Relaxed structures from a DFT study of these cases:
- a 2-atom Re cluster on bare rutile TiO2(110)
- a single Re adatom on bare rutile TiO2(110)
- a 3-atom Re cluster on bare rutile TiO2(110)
- a 4-atom Re cluster on bare rutile TiO2(110)
- a 5-atom Re cluster on bare rutile TiO2(110)
- a 6-atom Re cluster on bare rutile TiO2(110)

They can include metastable forms and reference structures, such as a clean host or a free molecule. Learned potentials proposed many of the starting structures, and made any amorphous part.

A slab (H12O78Re5Ti36, net moment 0.4 μB), relaxed in r2SCAN+rVV10 with the first 54 atoms held:
131
Lattice="10.9719 0 0 3.3121 10.4601 0 0 0 28.6" pbc="T T F"
H 0.693 0.504 2
H 3.074 2.247 2
H 5.455 3.991 2
H 7.836 5.734 2
H 10.216 7.477 2
H 12.597 9.221 2
H 6.2 1.511 2.433
O 2.484 1.582 2.391
O 4.865 3.325 2.391
H 8.581 3.255 2.433
H 10.962 4.998 2.433
O 7.245 5.068 2.391
H 2.371 6.741 2.433
O 9.626 6.812 2.391
H 4.751 8.485 2.433
O 12.007 8.555 2.391
H 7.132 10.228 2.433
O 3.415 10.298 2.391
O 6.676 0.872 3.001
O 9.057 2.615 3.001
O 11.438 4.358 3.001
O 2.846 6.102 3.001
O 5.227 7.845 3.001
O 7.608 9.588 3.001
Ti 0 0 4.27
Ti 5.486 0 4.27
O 9.032 0.152 4.27
O 4.321 1.591 4.27
Ti 2.381 1.743 4.27
Ti 7.867 1.743 4.27
O 11.413 1.895 4.27
O 6.701 3.335 4.27
Ti 4.761 3.487 4.27
Ti 10.247 3.487 4.27
O 2.821 3.639 4.27
O 9.082 5.078 4.27
Ti 1.656 5.23 4.27
Ti 7.142 5.23 4.27
O 5.202 5.382 4.27
O 11.463 6.822 4.27
Ti 4.037 6.973 4.27
Ti 9.523 6.973 4.27
O 7.583 7.125 4.27
O 2.871 8.565 4.27
Ti 6.417 8.717 4.27
Ti 11.903 8.717 4.27
O 9.964 8.869 4.27
O 5.252 10.308 4.27
O 6.676 0.872 5.538
O 9.057 2.615 5.538
O 11.438 4.358 5.538
O 2.846 6.102 5.538
O 5.227 7.845 5.538
O 7.608 9.588 5.538
O 0 0.002 6.309
O 2.381 1.748 6.288
O 4.794 3.521 6.298
O 7.12 5.219 6.299
O 9.533 6.988 6.287
O 11.916 8.727 6.309
Ti 1.228 0.901 7.439
Ti 10.681 7.842 7.438
Ti 6.682 0.875 7.549
O 4.742 1.023 7.512
Ti 9.073 2.609 7.544
Ti 3.653 2.675 7.455
O 9.506 4.508 7.519
Ti 8.273 6.05 7.459
O 11.877 6.264 7.531
O 3.28 8.016 7.521
Ti 13.115 9.577 7.475
O 5.665 9.753 7.53
O 8.63 0.706 7.554
O 11.021 2.458 7.565
O 7.132 2.761 7.579
O 2.408 4.213 7.592
Ti 11.426 4.373 7.642
O 4.786 5.962 7.6
Ti 2.827 6.105 7.556
O 7.172 7.702 7.588
Ti 5.242 7.854 7.556
O 9.554 9.421 7.566
Ti 7.603 9.614 7.624
Ti 5.961 4.37 7.678
O 2.379 1.686 8.82
O 4.75 3.402 8.793
O 7.237 5.241 8.796
O 9.598 6.958 8.819
O 11.928 8.712 8.869
O 3.318 10.446 8.87
O 6.66 0.828 9.539
O 9.118 2.61 9.539
O 11.346 4.405 9.593
O 2.739 6.241 9.568
O 5.135 7.989 9.562
O 7.593 9.7 9.585
O 5.148 5.464 10.402
Ti 2.293 1.814 10.595
Ti 4.054 6.958 10.645
Ti 9.503 7.089 10.593
Ti 7.886 1.738 10.692
O 6.733 3.367 10.661
O 2.703 3.639 10.709
O 7.637 7.266 10.697
Ti 11.946 8.716 10.654
Ti 3.31 10.435 10.656
Ti 4.681 3.595 10.817
Ti 7.066 5.379 10.832
Ti 5.502 0.011 10.972
O 9.032 0.151 10.986
O 11.35 1.863 11.018
Ti 10.236 3.477 10.994
Ti 12.497 5.232 10.999
Ti 6.464 8.857 10.985
O 10.025 8.927 11.013
O 4.096 1.551 11.106
O 11.474 6.916 11.067
O 2.85 8.607 11.079
O 5.167 10.336 11.054
O 9.197 5.3 11.155
O 6.497 1.182 12.14
O 8.837 2.793 12.126
O 11.421 4.336 12.136
O 7.634 9.611 12.126
O 2.968 5.806 12.212
O 5.441 7.669 12.207
Re 6.817 3.347 12.708
Re 4.68 2.409 12.991
Re 8.199 5.217 13.057
Re 4.238 4.668 13.163
Re 6.106 6.117 13.159

A slab (H12O78Re5Ti36, net moment 1.9 μB), relaxed in r2SCAN+rVV10 with the first 54 atoms held:
131
Lattice="10.9719 0 0 3.3121 10.4601 0 0 0 28.6" pbc="T T F"
H 0.693 0.504 2
H 3.074 2.247 2
H 5.455 3.991 2
H 7.836 5.734 2
H 10.216 7.477 2
H 12.597 9.221 2
H 6.2 1.511 2.433
O 2.484 1.582 2.391
O 4.865 3.325 2.391
H 8.581 3.255 2.433
H 10.962 4.998 2.433
O 7.245 5.068 2.391
H 2.371 6.741 2.433
O 9.626 6.812 2.391
H 4.751 8.485 2.433
O 12.007 8.555 2.391
H 7.132 10.228 2.433
O 3.415 10.298 2.391
O 6.676 0.872 3.001
O 9.057 2.615 3.001
O 11.438 4.358 3.001
O 2.846 6.102 3.001
O 5.227 7.845 3.001
O 7.608 9.588 3.001
Ti 0 0 4.27
Ti 5.486 0 4.27
O 9.032 0.152 4.27
O 4.321 1.591 4.27
Ti 2.381 1.743 4.27
Ti 7.867 1.743 4.27
O 11.413 1.895 4.27
O 6.701 3.335 4.27
Ti 4.761 3.487 4.27
Ti 10.247 3.487 4.27
O 2.821 3.639 4.27
O 9.082 5.078 4.27
Ti 1.656 5.23 4.27
Ti 7.142 5.23 4.27
O 5.202 5.382 4.27
O 11.463 6.822 4.27
Ti 4.037 6.973 4.27
Ti 9.523 6.973 4.27
O 7.583 7.125 4.27
O 2.871 8.565 4.27
Ti 6.417 8.717 4.27
Ti 11.903 8.717 4.27
O 9.964 8.869 4.27
O 5.252 10.308 4.27
O 6.676 0.872 5.538
O 9.057 2.615 5.538
O 11.438 4.358 5.538
O 2.846 6.102 5.538
O 5.227 7.845 5.538
O 7.608 9.588 5.538
O 2.389 1.722 6.305
O 4.771 3.467 6.299
O 7.154 5.21 6.285
O 9.572 6.982 6.278
O 11.926 8.708 6.318
O 3.325 10.444 6.32
Ti 5.97 4.353 7.447
Ti 8.403 6.133 7.399
Ti 1.181 0.845 7.46
Ti 6.693 0.871 7.543
O 4.74 1.027 7.541
O 11.017 2.44 7.547
Ti 3.575 2.598 7.477
O 2.429 4.183 7.528
O 4.811 5.928 7.54
Ti 2.865 6.094 7.545
O 7.194 7.682 7.545
Ti 13.064 9.545 7.537
O 8.635 0.71 7.557
Ti 9.076 2.607 7.632
O 7.122 2.77 7.553
Ti 11.45 4.341 7.593
O 9.514 4.512 7.559
O 11.891 6.242 7.584
Ti 5.244 7.84 7.632
Ti 10.771 7.87 7.604
O 3.303 7.993 7.57
O 9.56 9.426 7.572
Ti 7.613 9.581 7.59
O 5.671 9.741 7.559
O 4.752 3.464 8.846
O 7.13 5.205 8.803
O 9.518 6.953 8.765
O 0.026 0.002 8.886
O 2.402 1.742 8.858
O 11.939 8.725 8.868
O 6.68 0.897 9.522
O 2.897 6.062 9.521
O 9.101 2.607 9.556
O 11.513 4.266 9.57
O 5.259 7.854 9.556
O 7.567 9.652 9.571
Ti 7.081 5.162 10.576
Ti 9.372 6.839 10.619
Ti 0.053 0.016 10.679
Ti 5.506 0.064 10.715
Ti 2.433 1.759 10.665
Ti 4.708 3.425 10.651
Ti 1.746 5.199 10.719
O 11.401 6.694 10.769
O 9.846 8.817 10.771
Ti 7.937 1.87 10.905
O 8.987 5.022 10.873
Ti 4.202 6.973 10.907
O 7.525 7.02 10.88
Ti 11.848 8.653 10.917
O 6.668 3.328 10.976
O 5.209 5.322 10.983
O 9.141 0.199 11.092
O 4.334 1.559 11.089
O 11.464 1.882 11.067
Ti 10.313 3.467 11.07
O 2.817 3.63 11.095
O 2.972 8.624 11.088
Ti 6.442 8.755 11.07
O 5.278 10.331 11.062
O 6.833 0.778 12.07
O 9.063 2.641 12.12
O 2.828 6.249 12.069
O 5.275 7.815 12.12
O 11.291 4.609 12.181
O 7.824 9.345 12.182
Re 11.002 6.569 12.889
Re 9.603 8.476 12.894
Re 13.073 7.905 12.986
Re 11.505 10.048 12.988
Re 11.43 8.348 14.617

A slab (H12O78Re5Ti36, net moment 0.4 μB), relaxed in r2SCAN+rVV10 with the first 54 atoms held:
131
Lattice="10.9719 0 0 3.3121 10.4601 0 0 0 28.6" pbc="T T F"
H 0.693 0.504 2
H 3.074 2.247 2
H 5.455 3.991 2
H 7.836 5.734 2
H 10.216 7.477 2
H 12.597 9.221 2
H 6.2 1.511 2.433
O 2.484 1.582 2.391
O 4.865 3.325 2.391
H 8.581 3.255 2.433
H 10.962 4.998 2.433
O 7.245 5.068 2.391
H 2.371 6.741 2.433
O 9.626 6.812 2.391
H 4.751 8.485 2.433
O 12.007 8.555 2.391
H 7.132 10.228 2.433
O 3.415 10.298 2.391
O 6.676 0.872 3.001
O 9.057 2.615 3.001
O 11.438 4.358 3.001
O 2.846 6.102 3.001
O 5.227 7.845 3.001
O 7.608 9.588 3.001
Ti 0 0 4.27
Ti 5.486 0 4.27
O 9.032 0.152 4.27
O 4.321 1.591 4.27
Ti 2.381 1.743 4.27
Ti 7.867 1.743 4.27
O 11.413 1.895 4.27
O 6.701 3.335 4.27
Ti 4.761 3.487 4.27
Ti 10.247 3.487 4.27
O 2.821 3.639 4.27
O 9.082 5.078 4.27
Ti 1.656 5.23 4.27
Ti 7.142 5.23 4.27
O 5.202 5.382 4.27
O 11.463 6.822 4.27
Ti 4.037 6.973 4.27
Ti 9.523 6.973 4.27
O 7.583 7.125 4.27
O 2.871 8.565 4.27
Ti 6.417 8.717 4.27
Ti 11.903 8.717 4.27
O 9.964 8.869 4.27
O 5.252 10.308 4.27
O 6.676 0.872 5.538
O 9.057 2.615 5.538
O 11.438 4.358 5.538
O 2.846 6.102 5.538
O 5.227 7.845 5.538
O 7.608 9.588 5.538
O 2.39 1.726 6.318
O 4.77 3.468 6.314
O 7.146 5.208 6.304
O 9.523 6.945 6.273
O 11.961 8.731 6.263
O 3.33 10.447 6.313
Ti 8.362 6.095 7.438
Ti 10.785 7.879 7.38
Ti 1.148 0.817 7.527
Ti 3.552 2.579 7.45
O 2.427 4.175 7.544
Ti 5.958 4.34 7.466
O 4.822 5.928 7.549
O 11.897 6.252 7.545
O 9.571 9.428 7.531
O 8.628 0.71 7.584
O 4.732 1.028 7.556
O 11.02 2.454 7.554
Ti 9.08 2.6 7.6
O 7.126 2.782 7.56
Ti 11.464 4.36 7.566
O 9.5 4.513 7.563
O 7.189 7.669 7.55
Ti 5.244 7.84 7.6
O 3.3 7.985 7.596
Ti 7.634 9.585 7.566
Ti 13.137 9.595 7.59
O 5.685 9.74 7.566
Ti 6.684 0.878 7.68
Ti 2.873 6.084 7.681
O 11.873 8.68 8.725
O 9.513 6.952 8.784
O 0.035 0.008 8.858
O 2.403 1.743 8.895
O 4.775 3.48 8.881
O 7.132 5.206 8.863
O 11.506 4.369 9.527
O 7.665 9.615 9.527
O 6.628 0.96 9.575
O 9.094 2.608 9.561
O 2.94 5.996 9.575
O 5.257 7.848 9.561
O 8.86 0.047 10.641
Ti 7.117 5.19 10.643
Ti 9.471 6.914 10.552
O 2.742 8.402 10.638
Ti 11.735 8.569 10.594
Ti 2.407 1.741 10.674
Ti 4.786 3.482 10.659
O 11.351 6.741 10.848
Ti 7.98 1.778 10.919
Ti 10.338 3.626 10.852
O 9.032 5.077 10.938
Ti 4.126 7.041 10.918
O 7.589 7.048 10.945
Ti 6.6 8.732 10.854
O 9.877 8.755 10.856
Ti 14.18 10.362 10.869
Ti 5.506 0.04 10.988
O 6.697 3.339 11.049
Ti 1.722 5.207 10.989
O 4.343 1.635 11.055
O 11.505 1.931 11.087
O 2.893 3.616 11.061
O 5.226 5.346 11.052
O 5.336 10.356 11.084
O 9.227 2.713 12.139
O 11.474 4.375 12.069
O 5.393 7.949 12.139
O 7.655 9.591 12.07
O 6.858 0.616 12.197
O 2.679 6.323 12.197
Re 13.429 8.272 12.769
Re 11.961 10.275 12.769
Re 10.495 1.3 12.92
Re 4.43 9.585 12.919
Re 13.699 10.008 14.541

A slab (H12O78Re5Ti36, net moment 0.9 μB), relaxed in PBEsol with the first 54 atoms held:
131
Lattice="10.9719 0 0 3.3121 10.4601 0 0 0 28.6" pbc="T T F"
H 0.693 0.504 2
H 3.074 2.247 2
H 5.455 3.991 2
H 7.836 5.734 2
H 10.216 7.477 2
H 12.597 9.221 2
H 6.2 1.511 2.433
O 2.484 1.582 2.391
O 4.865 3.325 2.391
H 8.581 3.255 2.433
H 10.962 4.998 2.433
O 7.245 5.068 2.391
H 2.371 6.741 2.433
O 9.626 6.812 2.391
H 4.751 8.485 2.433
O 12.007 8.555 2.391
H 7.132 10.228 2.433
O 3.415 10.298 2.391
O 6.676 0.872 3.001
O 9.057 2.615 3.001
O 11.438 4.358 3.001
O 2.846 6.102 3.001
O 5.227 7.845 3.001
O 7.608 9.588 3.001
Ti 0 0 4.27
Ti 5.486 0 4.27
O 9.032 0.152 4.27
O 4.321 1.591 4.27
Ti 2.381 1.743 4.27
Ti 7.867 1.743 4.27
O 11.413 1.895 4.27
O 6.701 3.335 4.27
Ti 4.761 3.487 4.27
Ti 10.247 3.487 4.27
O 2.821 3.639 4.27
O 9.082 5.078 4.27
Ti 1.656 5.23 4.27
Ti 7.142 5.23 4.27
O 5.202 5.382 4.27
O 11.463 6.822 4.27
Ti 4.037 6.973 4.27
Ti 9.523 6.973 4.27
O 7.583 7.125 4.27
O 2.871 8.565 4.27
Ti 6.417 8.717 4.27
Ti 11.903 8.717 4.27
O 9.964 8.869 4.27
O 5.252 10.308 4.27
O 6.676 0.872 5.538
O 9.057 2.615 5.538
O 11.438 4.358 5.538
O 2.846 6.102 5.538
O 5.227 7.845 5.538
O 7.608 9.588 5.538
O 2.405 1.714 6.317
O 4.787 3.453 6.295
O 7.212 5.227 6.301
O 9.524 6.923 6.301
O 11.946 8.695 6.297
O 3.345 10.438 6.318
Ti 3.624 2.623 7.445
Ti 6.048 4.396 7.447
Ti 10.667 7.781 7.447
Ti 13.089 9.552 7.449
O 8.641 0.693 7.534
Ti 1.208 0.865 7.475
O 11.027 2.43 7.521
Ti 9.072 2.586 7.543
O 2.435 4.179 7.529
Ti 11.465 4.342 7.537
O 4.807 5.934 7.501
Ti 5.236 7.829 7.533
O 9.565 9.421 7.51
Ti 7.626 9.585 7.52
Ti 6.697 0.841 7.605
O 4.761 1.027 7.573
O 7.136 2.741 7.601
O 9.526 4.481 7.611
Ti 2.878 6.076 7.579
O 11.911 6.234 7.595
O 7.184 7.686 7.583
O 3.288 7.982 7.576
O 5.675 9.736 7.569
Ti 8.354 6.092 7.668
O 4.723 3.488 8.834
O 7.074 5.21 8.791
O 9.596 7.033 8.793
O 11.92 8.775 8.842
O 0.016 0.006 8.879
O 2.384 1.734 8.88
O 5.177 7.821 9.547
O 7.642 9.648 9.538
O 6.709 0.724 9.624
O 9.17 2.452 9.592
O 11.568 4.201 9.578
O 2.99 6.03 9.604
O 9.169 5 10.384
Ti 4.818 3.359 10.601
Ti 10.267 3.478 10.642
O 7.64 7.148 10.584
Ti 12.043 8.638 10.609
Ti 6.425 8.745 10.621
Ti 0.027 0.022 10.659
Ti 2.363 1.735 10.659
O 6.686 3.201 10.736
O 11.631 6.808 10.713
Ti 7.252 5.101 10.79
Ti 9.644 6.834 10.786
Ti 1.848 5.221 10.95
Ti 5.486 -0.001 11.007
O 4.288 1.523 11.043
Ti 7.838 1.58 10.99
Ti 4.068 6.955 10.982
O 2.966 8.58 11.037
O 5.266 10.284 10.986
O 9.137 0.111 11.087
O 11.457 1.847 11.095
O 2.841 3.533 11.062
O 5.131 5.149 11.171
O 10.23 8.832 11.276
O 2.891 6.101 12.13
O 5.541 7.522 12.147
O 7.702 9.293 12.106
O 6.667 0.831 12.154
O 8.806 2.808 12.245
O 11.356 4.597 12.223
Re 7.722 7.264 12.609
Re 6.149 5.543 12.969
Re 8.174 4.386 13.13
Re 10.106 5.732 13.092
Re 9.893 8.027 13.147

A slab (H12O78Re5Ti36, net moment 0.9 μB), relaxed in rev-vdW-DF2 with the first 54 atoms held:
131
Lattice="10.9719 0 0 3.3121 10.4601 0 0 0 28.6" pbc="T T F"
H 0.693 0.504 2
H 3.074 2.247 2
H 5.455 3.991 2
H 7.836 5.734 2
H 10.216 7.477 2
H 12.597 9.221 2
H 6.2 1.511 2.433
O 2.484 1.582 2.391
O 4.865 3.325 2.391
H 8.581 3.255 2.433
H 10.962 4.998 2.433
O 7.245 5.068 2.391
H 2.371 6.741 2.433
O 9.626 6.812 2.391
H 4.751 8.485 2.433
O 12.007 8.555 2.391
H 7.132 10.228 2.433
O 3.415 10.298 2.391
O 6.676 0.872 3.001
O 9.057 2.615 3.001
O 11.438 4.358 3.001
O 2.846 6.102 3.001
O 5.227 7.845 3.001
O 7.608 9.588 3.001
Ti 0 0 4.27
Ti 5.486 0 4.27
O 9.032 0.152 4.27
O 4.321 1.591 4.27
Ti 2.381 1.743 4.27
Ti 7.867 1.743 4.27
O 11.413 1.895 4.27
O 6.701 3.335 4.27
Ti 4.761 3.487 4.27
Ti 10.247 3.487 4.27
O 2.821 3.639 4.27
O 9.082 5.078 4.27
Ti 1.656 5.23 4.27
Ti 7.142 5.23 4.27
O 5.202 5.382 4.27
O 11.463 6.822 4.27
Ti 4.037 6.973 4.27
Ti 9.523 6.973 4.27
O 7.583 7.125 4.27
O 2.871 8.565 4.27
Ti 6.417 8.717 4.27
Ti 11.903 8.717 4.27
O 9.964 8.869 4.27
O 5.252 10.308 4.27
O 6.676 0.872 5.538
O 9.057 2.615 5.538
O 11.438 4.358 5.538
O 2.846 6.102 5.538
O 5.227 7.845 5.538
O 7.608 9.588 5.538
O 2.408 1.709 6.327
O 4.793 3.45 6.307
O 7.212 5.219 6.317
O 9.53 6.92 6.317
O 11.945 8.688 6.309
O 3.349 10.435 6.328
O 8.644 0.69 7.546
Ti 1.215 0.855 7.499
O 11.029 2.427 7.536
Ti 3.631 2.615 7.462
O 2.437 4.174 7.542
Ti 6.054 4.39 7.478
O 4.81 5.93 7.518
Ti 5.241 7.821 7.546
Ti 10.671 7.772 7.478
O 9.567 9.417 7.527
Ti 13.093 9.543 7.465
Ti 7.634 9.578 7.535
O 4.762 1.025 7.601
Ti 9.077 2.58 7.56
O 7.137 2.74 7.633
Ti 11.47 4.335 7.554
O 9.526 4.481 7.638
Ti 2.882 6.069 7.624
O 11.911 6.233 7.625
O 7.186 7.683 7.593
O 3.289 7.981 7.602
O 5.677 9.734 7.593
Ti 6.705 0.835 7.657
Ti 8.359 6.083 7.696
O 7.076 5.217 8.836
O 9.588 7.033 8.838
O 0.016 0.006 8.914
O 2.385 1.733 8.915
O 4.721 3.49 8.868
O 11.917 8.779 8.875
O 9.178 2.437 9.623
O 11.58 4.189 9.608
O 2.995 6.013 9.638
O 5.189 7.807 9.579
O 7.651 9.629 9.572
O 6.723 0.713 9.659
O 9.177 4.99 10.452
Ti 4.819 3.359 10.642
Ti 12.037 8.639 10.647
Ti 0.03 0.015 10.702
Ti 2.372 1.726 10.704
Ti 10.281 3.457 10.681
O 11.632 6.799 10.75
O 7.645 7.138 10.664
Ti 6.426 8.735 10.66
O 6.695 3.197 10.776
Ti 7.254 5.097 10.857
Ti 9.65 6.826 10.853
Ti 1.847 5.212 11.004
Ti 4.079 6.95 11.038
O 5.271 10.275 11.033
O 9.137 0.103 11.147
O 4.297 1.515 11.079
Ti 7.846 1.581 11.051
O 2.851 3.528 11.121
O 2.966 8.57 11.074
Ti 8.805 10.44 11.06
O 11.46 1.843 11.156
O 5.141 5.151 11.225
O 10.22 8.826 11.324
O 6.668 0.83 12.217
O 2.89 6.1 12.192
O 5.53 7.539 12.203
O 7.694 9.301 12.167
O 8.827 2.796 12.301
O 11.365 4.58 12.28
Re 7.735 7.275 12.707
Re 6.16 5.535 13.061
Re 8.184 4.367 13.22
Re 10.128 5.72 13.184
Re 9.926 8.023 13.246

A slab (H12O78Re5Ti36, net moment 1.4 μB), relaxed in PBEsol with the first 54 atoms held:
131
Lattice="10.9719 0 0 3.3121 10.4601 0 0 0 28.6" pbc="T T F"
H 0.693 0.504 2
H 3.074 2.247 2
H 5.455 3.991 2
H 7.836 5.734 2
H 10.216 7.477 2
H 12.597 9.221 2
H 6.2 1.511 2.433
O 2.484 1.582 2.391
O 4.865 3.325 2.391
H 8.581 3.255 2.433
H 10.962 4.998 2.433
O 7.245 5.068 2.391
H 2.371 6.741 2.433
O 9.626 6.812 2.391
H 4.751 8.485 2.433
O 12.007 8.555 2.391
H 7.132 10.228 2.433
O 3.415 10.298 2.391
O 6.676 0.872 3.001
O 9.057 2.615 3.001
O 11.438 4.358 3.001
O 2.846 6.102 3.001
O 5.227 7.845 3.001
O 7.608 9.588 3.001
Ti 0 0 4.27
Ti 5.486 0 4.27
O 9.032 0.152 4.27
O 4.321 1.591 4.27
Ti 2.381 1.743 4.27
Ti 7.867 1.743 4.27
O 11.413 1.895 4.27
O 6.701 3.335 4.27
Ti 4.761 3.487 4.27
Ti 10.247 3.487 4.27
O 2.821 3.639 4.27
O 9.082 5.078 4.27
Ti 1.656 5.23 4.27
Ti 7.142 5.23 4.27
O 5.202 5.382 4.27
O 11.463 6.822 4.27
Ti 4.037 6.973 4.27
Ti 9.523 6.973 4.27
O 7.583 7.125 4.27
O 2.871 8.565 4.27
Ti 6.417 8.717 4.27
Ti 11.903 8.717 4.27
O 9.964 8.869 4.27
O 5.252 10.308 4.27
O 6.676 0.872 5.538
O 9.057 2.615 5.538
O 11.438 4.358 5.538
O 2.846 6.102 5.538
O 5.227 7.845 5.538
O 7.608 9.588 5.538
O 2.387 1.722 6.321
O 4.765 3.463 6.311
O 7.152 5.208 6.288
O 9.582 6.989 6.281
O 11.926 8.708 6.329
O 3.323 10.443 6.335
Ti 5.976 4.353 7.445
Ti 8.405 6.137 7.387
Ti 1.177 0.845 7.468
Ti 6.697 0.87 7.515
Ti 3.573 2.599 7.478
O 2.427 4.182 7.539
O 4.809 5.928 7.539
Ti 2.872 6.096 7.512
O 7.193 7.685 7.543
Ti 13.065 9.545 7.542
O 8.635 0.712 7.565
O 4.738 1.026 7.552
O 11.018 2.442 7.558
Ti 9.077 2.61 7.617
O 7.123 2.77 7.554
Ti 11.449 4.346 7.565
O 9.516 4.512 7.558
O 11.892 6.24 7.592
Ti 5.248 7.841 7.618
Ti 10.772 7.869 7.606
O 3.305 7.992 7.577
O 9.557 9.428 7.579
Ti 7.613 9.585 7.565
O 5.672 9.741 7.57
O 7.122 5.204 8.805
O 9.509 6.95 8.758
O 0.027 0.004 8.911
O 2.397 1.739 8.883
O 4.753 3.465 8.864
O 11.941 8.728 8.883
O 6.686 0.909 9.528
O 2.913 6.064 9.529
O 9.104 2.614 9.575
O 11.502 4.262 9.602
O 5.267 7.852 9.575
O 7.559 9.645 9.603
Ti 7.074 5.16 10.574
Ti 9.353 6.822 10.596
Ti 0.063 0.025 10.697
Ti 5.513 0.087 10.673
Ti 2.413 1.744 10.671
Ti 4.723 3.437 10.653
Ti 1.77 5.199 10.67
O 11.404 6.69 10.729
O 9.843 8.821 10.733
Ti 7.947 1.875 10.911
O 8.969 5.009 10.867
Ti 4.209 6.98 10.912
O 7.51 7.007 10.878
Ti 11.833 8.64 10.899
O 6.65 3.314 10.996
O 5.19 5.308 11.007
O 9.146 0.2 11.127
O 4.328 1.57 11.081
O 11.472 1.895 11.099
Ti 10.295 3.468 11.061
O 2.825 3.622 11.084
O 2.973 8.629 11.123
Ti 6.439 8.737 11.063
O 5.292 10.334 11.094
O 6.828 0.773 12.074
O 9.061 2.642 12.13
O 2.816 6.248 12.074
O 5.274 7.813 12.132
O 11.208 4.666 12.234
O 7.854 9.247 12.234
Re 11.012 6.579 12.812
Re 9.621 8.477 12.807
Re 13.068 7.893 12.962
Re 11.489 10.043 12.96
Re 11.417 8.336 14.586

A slab (H12O78Re5Ti36, net moment 1.5 μB), relaxed in rev-vdW-DF2 with the first 54 atoms held:
131
Lattice="10.9719 0 0 3.3121 10.4601 0 0 0 28.6" pbc="T T F"
H 0.693 0.504 2
H 3.074 2.247 2
H 5.455 3.991 2
H 7.836 5.734 2
H 10.216 7.477 2
H 12.597 9.221 2
H 6.2 1.511 2.433
O 2.484 1.582 2.391
O 4.865 3.325 2.391
H 8.581 3.255 2.433
H 10.962 4.998 2.433
O 7.245 5.068 2.391
H 2.371 6.741 2.433
O 9.626 6.812 2.391
H 4.751 8.485 2.433
O 12.007 8.555 2.391
H 7.132 10.228 2.433
O 3.415 10.298 2.391
O 6.676 0.872 3.001
O 9.057 2.615 3.001
O 11.438 4.358 3.001
O 2.846 6.102 3.001
O 5.227 7.845 3.001
O 7.608 9.588 3.001
Ti 0 0 4.27
Ti 5.486 0 4.27
O 9.032 0.152 4.27
O 4.321 1.591 4.27
Ti 2.381 1.743 4.27
Ti 7.867 1.743 4.27
O 11.413 1.895 4.27
O 6.701 3.335 4.27
Ti 4.761 3.487 4.27
Ti 10.247 3.487 4.27
O 2.821 3.639 4.27
O 9.082 5.078 4.27
Ti 1.656 5.23 4.27
Ti 7.142 5.23 4.27
O 5.202 5.382 4.27
O 11.463 6.822 4.27
Ti 4.037 6.973 4.27
Ti 9.523 6.973 4.27
O 7.583 7.125 4.27
O 2.871 8.565 4.27
Ti 6.417 8.717 4.27
Ti 11.903 8.717 4.27
O 9.964 8.869 4.27
O 5.252 10.308 4.27
O 6.676 0.872 5.538
O 9.057 2.615 5.538
O 11.438 4.358 5.538
O 2.846 6.102 5.538
O 5.227 7.845 5.538
O 7.608 9.588 5.538
O 2.39 1.723 6.33
O 4.766 3.463 6.321
O 7.153 5.208 6.298
O 9.58 6.988 6.295
O 11.925 8.707 6.345
O 3.323 10.442 6.344
Ti 8.405 6.134 7.412
Ti 1.178 0.842 7.482
Ti 6.696 0.87 7.53
Ti 3.575 2.596 7.502
Ti 5.975 4.355 7.466
Ti 2.869 6.096 7.531
O 8.636 0.709 7.583
O 4.739 1.026 7.571
O 11.019 2.441 7.576
Ti 9.076 2.61 7.649
O 7.122 2.771 7.572
O 2.428 4.182 7.557
Ti 11.451 4.341 7.598
O 9.513 4.512 7.581
O 4.81 5.927 7.558
O 11.892 6.242 7.612
O 7.192 7.681 7.566
Ti 10.773 7.867 7.631
O 3.303 7.993 7.596
O 9.56 9.426 7.6
Ti 13.062 9.545 7.57
Ti 7.614 9.58 7.597
O 5.672 9.742 7.589
Ti 5.246 7.841 7.65
O 7.123 5.203 8.84
O 9.51 6.949 8.797
O 0.03 0.006 8.938
O 2.399 1.74 8.915
O 4.752 3.464 8.899
O 11.942 8.728 8.926
O 6.686 0.91 9.56
O 9.101 2.607 9.607
O 11.502 4.263 9.632
O 2.913 6.061 9.559
O 5.261 7.851 9.608
O 7.563 9.642 9.633
Ti 7.081 5.163 10.617
Ti 9.372 6.836 10.645
Ti 0.062 0.022 10.732
Ti 5.514 0.082 10.717
Ti 2.415 1.745 10.715
Ti 4.723 3.436 10.698
Ti 1.767 5.199 10.718
O 11.409 6.695 10.79
O 9.85 8.822 10.793
Ti 7.945 1.868 10.947
O 8.981 5.013 10.914
Ti 4.203 6.979 10.949
O 7.516 7.015 10.926
O 6.656 3.316 11.043
Ti 11.843 8.648 10.963
O 4.332 1.567 11.136
O 11.469 1.893 11.143
Ti 10.298 3.474 11.131
O 2.825 3.624 11.143
O 5.193 5.312 11.052
O 2.969 8.621 11.15
Ti 6.445 8.737 11.132
O 5.291 10.33 11.138
O 9.139 0.197 11.155
O 6.83 0.762 12.13
O 2.809 6.25 12.13
O 9.058 2.636 12.193
O 5.269 7.81 12.194
O 11.23 4.654 12.293
O 7.849 9.271 12.295
Re 11.011 6.582 12.912
Re 9.622 8.477 12.915
Re 13.085 7.901 13.053
Re 11.505 10.058 13.054
Re 11.439 8.351 14.694
